r²SCAN+rVV10 gives one H2 molecule in porous organosilica glass (SiCOH) with Me/Si = 2/3 (simulation cell: Si27C18O45H54) (diffusion bottleneck in a single cell, its center 2.85 Å from the closest atom of the guest-free glass, closest contact d(H···H) = 2.73 Å) (remark: the glass is a bond-switching model; the gas only turns or shifts at the saddle; a lower path may be missing; the top is approximate, as no saddle converged) a length of the activated jump of 0.2 Å, a max net atomic shift over the hop (glass atoms only) of 0.1 Å, a ΔE‡ for that one hop from the shallower to the deeper site (coarser settings) of 0.04 eV and an energy barrier for that single jump from its lower-energy side at coarser settings of 0.05 eV. r²SCAN+rVV10 gives one He atom in SiO2 with an amorphous structure (in the ring of 6 Si and 6 O forming one cell's limiting constriction, whose centre lies 2.31 Å from the nearest atom of the undistorted network, shortest contact 2.47 Å for He···O) (remark: a learned potential made the glass) a length of the activated jump of 4.3 Å, a max net atomic shift over the hop (glass atoms only) of 0.1 Å, a ΔE‡ for that one hop from the shallower to the deeper site (coarser settings) of 0.15 eV and an energy barrier for that single jump from its lower-energy side at coarser settings of 0.16 eV. r²SCAN+rVV10 gives one Ar atom in P2O5-SiO2 glass with an atomic ratio Si:P of 8:1 (model composition Si32P4O74) (at the bottleneck of one simulation cell, within a ring of 7 Si, 2 P and 9 O, centered 1.83 Å from the nearest atom of the unperturbed glass, shortest contact Ar···O 2.58 Å) (remark: the glass is a bond-switching model) a length of the activated jump of 4.0 Å, a max net atomic shift over the hop (glass atoms only) of 0.7 Å, a ΔE‡ for that one hop from the shallower to the deeper site (coarser settings) of 0.24 eV and an energy barrier for that single jump from its lower-energy side at coarser settings of 1.13 eV. r²SCAN+rVV10 gives one Xe atom in Si4O5N2 with an amorphous structure (at the bottleneck of one simulation cell, within a ring of 6 Si, 1 N and 5 O, centered 1.95 Å from the nearest atom of the unperturbed glass, shortest contact Xe···O 2.69 Å) (remark: a learned potential made the glass) a length of the activated jump of 7.6 Å, a max net atomic shift over the hop (glass atoms only) of 0.4 Å, a ΔE‡ for that one hop from the shallower to the deeper site (coarser settings) of 3.66 eV and an energy barrier for that single jump from its lower-energy side at coarser settings of 4.76 eV. r²SCAN+rVV10 predicts that one H2O molecule in hydrogenated amorphous silicon carbide (SiC:H) with 42% H (modelled as Si40C44H60) (at one cell's bottleneck, centred 1.56 Å from the nearest atom of the undisturbed glass, closest contact H to H 1.37 Å) (remark: the glass is a bond-switching model) has a length of the activated jump of 3.6 Å, a max net atomic shift over the hop (glass atoms only) of 0.7 Å, a ΔE‡ for that one hop from the shallower to the deeper site (coarser settings) of 0.85 eV and an energy barrier for that single jump from its lower-energy side at coarser settings of 0.92 eV. r²SCAN+rVV10 predicts that one triplet O2 molecule in hydrogenated amorphous carbon (a-C:H) with 36% H (modelled as C96H54) (at one cell's bottleneck, centred 1.8 Å from the nearest atom of the undisturbed glass, closest contact O to H 1.86 Å) (remark: the glass is a bond-switching model; the search can miss sites where the gas takes an electron or reacts; another electronic state may be lower; a lower path may be missing) has a length of the activated jump of 4.9 Å, a max net atomic shift over the hop (glass atoms only) of 0.7 Å, a ΔE‡ for that one hop from the shallower to the deeper site (coarser settings) of 0.67 eV and an energy barrier for that single jump from its lower-energy side at coarser settings of 0.70 eV. r²SCAN+rVV10 gives one Xe atom in amorphous sp²-BN (bottleneck in one glass cell, ring composition 7 B + 7 N, center-to-nearest-atom distance 1.55 Å in the unperturbed host, shortest contact r(Xe···B) = 2.44 Å) (remark: the glass is a bond-switching model; bonds of the glass change) a length of the activated jump of 5.0 Å, a max net atomic shift over the hop (glass atoms only) of 0.9 Å, a ΔE‡ for that one hop from the shallower to the deeper site (coarser settings) of 0.85 eV and an energy barrier for that single jump from its lower-energy side at coarser settings of 6.14 eV. r²SCAN+rVV10 gives one H2 molecule in amorphous Ga2O3 (at one cell's bottleneck, in a ring of 5 Ga and 5 O atoms, centred 1.58 Å from the nearest atom of the undisturbed glass, closest contact H to O 1.95 Å) (remark: a learned potential made the glass; bonds of the glass change; for the intact gas, which may also react with the glass) a length of the activated jump of 3.3 Å, a max net atomic shift over the hop (glass atoms only) of 0.3 Å, a ΔE‡ for that one hop from the shallower to the deeper site (coarser settings) of 0.44 eV and an energy barrier for that single jump from its lower-energy side at coarser settings of 1.34 eV. r²SCAN+rVV10 predicts that one N2 molecule in amorphous organosilicate dielectric (SiCOH) with a CH2 bridge fraction of 0.25 (model composition Si32C16O48H32) (in the ring of 7 Si and 7 O forming one cell's limiting constriction, whose centre lies 2.47 Å from the nearest atom of the undistorted network, shortest contact 2.69 Å for N···O) (remark: the glass is a bond-switching model) has a length of the activated jump of 5.8 Å, a max net atomic shift over the hop (glass atoms only) of 0.5 Å, a ΔE‡ for that one hop from the shallower to the deeper site (coarser settings) of 0.56 eV and an energy barrier for that single jump from its lower-energy side at coarser settings of 0.65 eV. r²SCAN+rVV10 gives one Kr atom in Al2O3 with an amorphous structure (in the ring of 5 Al and 5 O forming one cell's limiting constriction, whose centre lies 1.26 Å from the nearest atom of the undistorted network, shortest contact 2.41 Å for Kr···O) (remark: a learned potential made the glass; bonds of the glass change) a length of the activated jump of 6.3 Å, a max net atomic shift over the hop (glass atoms only) of 0.6 Å, a ΔE‡ for that one hop from the shallower to the deeper site (coarser settings) of 2.26 eV and an energy barrier for that single jump from its lower-energy side at coarser settings of 3.53 eV. r²SCAN+rVV10 predicts that one NO molecule in hydrogenated amorphous silicon nitride (SiN:H) with 20% H (modelled as Si44N62H26) (at one cell's bottleneck, in a ring of 8 Si and 8 N atoms, centred 1.18 Å from the nearest atom of the undisturbed glass, closest contact N to N 1.94 Å) (remark: the glass is a bond-switching model; the search can miss sites where the gas takes an electron or reacts; for the intact gas, which may also react with the glass; the gas is partly an ion, which semilocal DFT favours) has a length of the activated jump of 4.9 Å, a max net atomic shift over the hop (glass atoms only) of 0.5 Å, a ΔE‡ for that one hop from the shallower to the deeper site (coarser settings) of 0.80 eV and an energy barrier for that single jump from its lower-energy side at coarser settings of 1.36 eV. r²SCAN+rVV10 predicts that one He atom in Ta2O5 with an amorphous structure (in the ring of 6 Ta and 6 O forming one cell's limiting constriction, whose centre lies 1.83 Å from the nearest atom of the undistorted network, shortest contact 2.04 Å for He···O) (remark: a learned potential made the glass) has a length of the activated jump of 7.5 Å, a max net atomic shift over the hop (glass atoms only) of 0.1 Å, a ΔE‡ for that one hop from the shallower to the deeper site (coarser settings) of 0.88 eV and an energy barrier for that single jump from its lower-energy side at coarser settings of 1.04 eV. r²SCAN+rVV10 gives one HF molecule in borophosphosilicate glass (BPSG) with 3 B and 2 P atoms per 14 Si atoms (Si28B6P4O75 cell) (closest guest–host pair H···O at 2.35 Å, in one cell's bottleneck centred 2.22 Å from the nearest atom of the glass without the guest) (remark: the glass is a bond-switching model; for the intact gas, which may also react with the glass) a length of the activated jump of 0.8 Å, a max net atomic shift over the hop (glass atoms only) of 0.3 Å, a ΔE‡ for that one hop from the shallower to the deeper site (coarser settings) of 0.07 eV and an energy barrier for that single jump from its lower-energy side at coarser settings of 0.11 eV. r²SCAN+rVV10 gives one Xe atom in hydrogenated amorphous silicon carbonitride (SiCN:H) with 21% H (modelled as Si46N32C26H28) (at one cell's bottleneck, in a ring of 9 Si, 4 C and 5 N atoms, centred 1.3 Å from the nearest atom of the undisturbed glass, closest contact Xe to H 2.36 Å) (remark: the glass is a bond-switching model) a length of the activated jump of 6.4 Å, a max net atomic shift over the hop (glass atoms only) of 0.8 Å, a ΔE‡ for that one hop from the shallower to the deeper site (coarser settings) of 2.56 eV and an energy barrier for that single jump from its lower-energy side at coarser settings of 3.85 eV. r²SCAN+rVV10 gives one CO molecule in amorphous SiOCN with 11% H (modelled as Si40O40N18C10H14) (at one cell's bottleneck, in a ring of 9 Si, 2 C, 4 N and 3 O atoms, centred 1.94 Å from the nearest atom of the undisturbed glass, closest contact C to H 2.32 Å) (remark: the glass is a bond-switching model; for the intact gas, which may also react with the glass) a length of the activated jump of 4.9 Å, a max net atomic shift over the hop (glass atoms only) of 0.5 Å, a ΔE‡ for that one hop from the shallower to the deeper site (coarser settings) of 0.33 eV and an energy barrier for that single jump from its lower-energy side at coarser settings of 1.07 eV. r²SCAN+rVV10 gives one N2 molecule in HfO2 with an amorphous structure (in the ring of 4 Hf and 4 O forming one cell's limiting constriction, whose centre lies 1.88 Å from the nearest atom of the undistorted network, shortest contact 2.24 Å for N···O) (remark: a learned potential made the glass; bonds of the glass change; for the intact gas, which may also react with the glass; a lower path may be missing) a length of the activated jump of 3.2 Å, a max net atomic shift over the hop (glass atoms only) of 1.2 Å, a ΔE‡ for that one hop from the shallower to the deeper site (coarser settings) of 1.03 eV and an energy barrier for that single jump from its lower-energy side at coarser settings of 1.09 eV. r²SCAN+rVV10 predicts that one H2 molecule in hydrogenated amorphous silicon carbonitride (SiCN:H) with 39% H (modelled as Si36N22C28H54) (at one cell's bottleneck, centred 2.03 Å from the nearest atom of the undisturbed glass, closest contact H to H 2.22 Å) (remark: the glass is a bond-switching model) has a length of the activated jump of 5.8 Å, a max net atomic shift over the hop (glass atoms only) of 0.1 Å, a ΔE‡ for that one hop from the shallower to the deeper site (coarser settings) of 0.13 eV and an energy barrier for that single jump from its lower-energy side at coarser settings of 0.15 eV. r²SCAN+rVV10 gives one H2 molecule in Si30C10O55H30 model of organosilicate glass (SiCOH) with a methyl-to-silicon ratio of 1:3 (at the limiting constriction of one model cell, a ring with 11 Si and 11 O, centered 1.76 Å from the closest atom of the gas-free glass, tightest contact H–H at 2.01 Å) (remark: the glass is a bond-switching model) a length of the activated jump of 5.0 Å, a max net atomic shift over the hop (glass atoms only) of 0.2 Å, a ΔE‡ for that one hop from the shallower to the deeper site (coarser settings) of 0.38 eV and an energy barrier for that single jump from its lower-energy side at coarser settings of 0.40 eV. r²SCAN+rVV10 predicts that one H2 molecule in Al2SiO5 with an amorphous structure (at the bottleneck of one simulation cell, within a ring of 4 Al, 4 Si and 8 O, centered 1.62 Å from the nearest atom of the unperturbed glass, shortest contact H···O 1.94 Å) (remark: a learned potential made the glass) has a length of the activated jump of 3.4 Å, a max net atomic shift over the hop (glass atoms only) of 0.8 Å, a ΔE‡ for that one hop from the shallower to the deeper site (coarser settings) of 0.32 eV and an energy barrier for that single jump from its lower-energy side at coarser settings of 1.22 eV. r²SCAN+rVV10 predicts that one Ne atom in amorphous TiO2 (at one cell's bottleneck, in a ring of 5 Ti and 5 O atoms, centred 1.64 Å from the nearest atom of the undisturbed glass, closest contact Ne to O 2.23 Å) (remark: a learned potential made the glass) has a length of the activated jump of 4.9 Å, a max net atomic shift over the hop (glass atoms only) of 0.2 Å, a ΔE‡ for that one hop from the shallower to the deeper site (coarser settings) of 1.13 eV and an energy barrier for that single jump from its lower-energy side at coarser settings of 1.61 eV. r²SCAN+rVV10 predicts that one NH3 molecule in amorphous fluorinated silicon oxide (SiOF) with 7 at.% fluorine (simulation cell Si36F8O68) (bottleneck in one glass cell, ring composition 10 Si + 10 O, center-to-nearest-atom distance 1.72 Å in the unperturbed host, shortest contact r(N···Si) = 2.00 Å) (remark: the glass is a bond-switching model) has a length of the activated jump of 3.9 Å, a max net atomic shift over the hop (glass atoms only) of 0.4 Å, a ΔE‡ for that one hop from the shallower to the deeper site (coarser settings) of 0.53 eV and an energy barrier for that single jump from its lower-energy side at coarser settings of 0.64 eV. r²SCAN+rVV10 predicts that one H2O molecule in amorphous Si:H at 10 at.% H concentration (cell composition H12Si108) (at the bottleneck of one cell, 16-membered Si ring, centered 1.42 Å from the nearest atom of the unperturbed glass, shortest contact H–H 1.39 Å) (remark: a learned potential made the glass; for the intact gas, which may also react with the glass; one of the path's saddles is unconfirmed, so the barrier may be too low) has a length of the activated jump of 5.7 Å, a max net atomic shift over the hop (glass atoms only) of 0.3 Å, a ΔE‡ for that one hop from the shallower to the deeper site (coarser settings) of 1.20 eV and an energy barrier for that single jump from its lower-energy side at coarser settings of 1.25 eV. r²SCAN+rVV10 gives one Ar atom in Si3N4 with an amorphous structure (bottleneck in one glass cell, ring composition 6 Si + 6 N, center-to-nearest-atom distance 1.08 Å in the unperturbed host, shortest contact r(Ar···Si) = 2.13 Å) (remark: a learned potential made the glass; bonds of the glass change) a length of the activated jump of 2.5 Å, a max net atomic shift over the hop (glass atoms only) of 1.7 Å, a ΔE‡ for that one hop from the shallower to the deeper site (coarser settings) of 2.16 eV and an energy barrier for that single jump from its lower-energy side at coarser settings of 2.51 eV.